## AgAlRuTi (100) (space group I-4m2, tetragonal), 3.7 Å film
DFT-HSE06 results
remark: doubtful
density of states within about 0.2 eV of the Fermi level: 0.304 states/eV per atom

## BPt2Yb (11-20) (space group P6_222, hexagonal), 6.2 Å film
DFT-r2SCAN results
surface energy: 1.7 J/m²

## Sc3Rh2Pt (space group P4/mmm)
DFT-PBEsol results
volume: 17 Å³ per atom

## Co5Zr (space group F-43m, cubic)
DFT-PBEsol results
density of states within about 0.4 eV of the Fermi level: 1.375 states/eV per atom
spin polarisation near the Fermi level: -68.03 %
largest spin moment on one atom: 1.655 μB

## CdMg2O5Zn2 (space group C2, monoclinic), neutral vacancy on the O sublattice (next to 2 Mg and 2 Zn), 30-atom cell
revPBE0 results
theoretical widest gap near the Fermi level: 3.313 eV
theoretical gap between filled and empty levels: 3.313 eV

## In5NP3As (space group Cm), (010) surface, 8.1 Å film
HISS results
electron affinity: 4.0 eV

## BaGd2O5Pd (101) (space group P4/mbm, tetragonal), 4.4 Å film
DFT-HSE06 results
largest spin moment on one atom: 6.922 μB

## Zr2TaS6, sheet
mBEEF results
remark: doubtful
density of states within about 0.4 eV of the Fermi level: 0.395 states/eV per atom

## InLaOSe2 (space group Aem2, orthorhombic), neutral vacancy on the Se sublattice (next to 1 In), 30-atom cell
DFT (LDA) results
theoretical widest gap near the Fermi level: 0.925 eV
theoretical gap between filled and empty levels: 0.925 eV

## Sb5Sc6Se (010) (space group C2/m, monoclinic), 18.3 Å film
DFT-HSE06 results
theoretical band gap: 0.0 eV

## Ir2PtRh (space group P4/mmm, tetragonal)
HSE12s results
density of states within about 0.4 eV of the Fermi level: 1.003 states/eV per atom

## RuSiTi (space group Pnma, orthorhombic)
DFT-PBEsol results
density of states within about 0.4 eV of the Fermi level: 0.595 states/eV per atom

## AlAsGeSr2 (space group P2_1/m, monoclinic)
MACE-MPA-0 (machine-learned potential) results
elastic Debye temperature: 216.4 K

## Br6Cs2Ge (110) (space group Fm-3m, cubic), 15.1 Å film
HSE03 results
theoretical band gap: 2.0 eV

## HgLiTe2Tl (110) (space group C2/m, monoclinic), 8.6 Å film
HISS results
remark: doubtful: it includes the strain energy of another functional's geometry
surface energy: 0.2 J/m²

## NiTa8 (110) (space group I4/mmm, tetragonal), 13.5 Å film
DFT-r2SCAN results
work function: 4.9 eV